Within optB86b-vdW, tetragonal Ca3Pd2Ag (P4/mmm, no. 123) is found to have a calculated energy band gap of 0.0 eV. tetragonal PtCoCu2 (I-4m2, no. 119) was studied in r²SCAN, where its calculated energy band gap equals 0.0 eV. Within HSEsol, tetragonal CaLa2Cu2O6 (101) (I4/mmm, no. 139) (slab thickness = 3.7 Å) is found to have a calculated energy band gap of 0.0 eV. Within HISS, the (11-20) surface of BaPtZn (P-6m2) (8.8 Å film) is found to have a calculated energy band gap of 0.0 eV. monoclinic Hf2PdSi2 (C2/m, no. 12) was studied in HSE, where its calculated energy band gap equals 0.0 eV. Within r²SCAN, rhombohedral Pd2Ni3 (R-3m, no. 166) is found to have a calculated energy band gap of 0.0 eV. Measurements on bulk Np (β, P4/nmm) find a band gap of 0 eV (metallic, no gap). Within HSE, tetragonal Np (100) (P4/nmm, no. 129) (slab thickness = 6.8 Å) is found to have a calculated energy band gap of 0.0 eV. Within HSE, rhombohedral ordered Cd0.8Hg0.2Se0.4Te0.6 (010) (R3m, no. 160) (slab thickness = 4.5 Å) is found to have a calculated energy band gap of 2.5 eV. monoclinic Ca2ZnNAs (P2_1/m, no. 11) was studied in GGA-PBEsol, where its calculated energy band gap equals 0.6 eV. Experiment gives bulk CuGaSe2 (I-42d) a band gap of 1.6 eV. chalcopyrite CuGaSe2 (110) (slab thickness = 5.9 Å) was studied in HSE, where its calculated energy band gap equals 1.6 eV. Li5Y3 (Amm2) was studied in HSE03 (remark: doubtful), where its calculated energy band gap equals 0.0 eV. orthorhombic MgZn2Te3 (110) (C222_1, no. 20) (slab thickness = 11.8 Å) was studied in AM05, where its calculated energy band gap equals 2.1 eV. The (001) surface of Ni4InSn6 (I-42m) (4.7 Å film) was studied in HSE, where its calculated energy band gap equals 0.0 eV. Within sX-LDA, the (100) surface of LiNbWO6 (P-421m) (9.4 Å film) is found to have a calculated energy band gap of 4.2 eV. Within GGA-PBEsol, a (110) film of Fe5WSi4 (about 8 Å thick (on the ordered crystal's own axes)) is found to have a calculated energy band gap of 0.0 eV. tetragonal Co4CuGa5 (110) (P4/mmm, no. 123) (slab thickness = 6.0 Å) was studied in HSE, where its calculated energy band gap equals 0.0 eV. Within GGA-PBEsol, monoclinic Ca2SiO4 (001) (C2/c, no. 15) (slab thickness = 8.9 Å) is found to have a calculated energy band gap of 4.0 eV. Within HSE, orthorhombic AgCu5 (010) (Cmmm, no. 65) (slab thickness = 10.9 Å) is found to have a calculated energy band gap of 0.0 eV. Within rVV10, a sheet of HfTiS2Se2 (C2/m) (2 layers) (remark: doubtful: the gap is so narrow that the bands may be crossed or inverted) is found to have a calculated energy band gap of 0.0 eV. In3Ga2As2PSb2 (C2) was studied in GGA-PBEsol (remark: doubtful: it relaxed to a cell whose proportions differ from the given one's by over 8%), where its calculated energy band gap equals 0.0 eV. A sheet of monoclinic ZrSnS2Te2 (Pm, no. 6) (layer count 5) was studied in rVV10, where its calculated energy band gap equals 0.0 eV. Within HSE03, monoclinic TaMoS2Te2 (Pm, no. 6) is found to have a calculated energy band gap of 0.0 eV. In the lab, bulk LiInSe2 (Pna21) shows a band gap of 2.85 eV. rhombohedral LiInSe2 (10-10) (R-3m, no. 166) (slab thickness = 7.9 Å) was studied in r²SCAN, where its calculated energy band gap equals 0.0 eV. orthorhombic Hf4TiC2N3 (Immm, no. 71) was studied in r²SCAN+SOC, where its calculated energy band gap equals 0.0 eV. Within LDA, rhombohedral Mg3Hf2 (11-20) (R-3m, no. 166) (slab thickness = 6.3 Å) is found to have a calculated energy band gap of 0.0 eV. Within r²SCAN, a (100) film of Fe4Ni5 (roughly 11 Å in thickness, a {110} face of the cubic parent, outermost iron substituted with ruthenium) is found to have a calculated energy band gap of 0.0 eV. Within HSE, tetragonal HfPtNiZn (100) (I-4m2, no. 119) (slab thickness = 9.9 Å) is found to have a calculated energy band gap of 0.0 eV. Within GGA-PBEsol, orthorhombic ordered Ta0.5Nb0.5Pt2 (Cmmm, no. 65) is found to have a calculated energy band gap of 0.0 eV. Within mBEEF, the (110) surface of chalcopyrite GaAlAs2 (I-42d) (18.0 Å film) is found to have a calculated energy band gap of 1.4 eV. Within r²SCAN, tetragonal Sc5Co4Sn (110) (P4/mmm, no. 123) (slab thickness = 8.7 Å) is found to have a calculated energy band gap of 0.0 eV. Within BEEF-vdW, orthorhombic Nb2Co3Ir3 (Fmmm, no. 69) is found to have a calculated energy band gap of 0.0 eV. tetragonal Ta4Pt5Zn (P4/mmm, no. 123) was studied in HSE, where its calculated energy band gap equals 0.0 eV.